Simulation summary

Formula, System, Method, Remark, Bond length Ge-H [Å], Shortest bond length Ge-Ge [Å], Longest bond length Ge-Ge [Å]
"OH/H-terminated Ge(100)-(2×1) (one of each per dimer, all OH on the same side of the dimer row)", "surface Ge atom (bonded to H and 3 Ge; 1.6 Å below the adsorbate-free surface's top heavy atom) beside reacted SiH2Cl2 (split into Cl2H2OSi (with OH from the slab, with no bond to the surface) and H (on Ge)), adsorption density 0.78 nm⁻²", r²SCAN+rVV10, other products may be lower, 1.53, 2.44, 2.49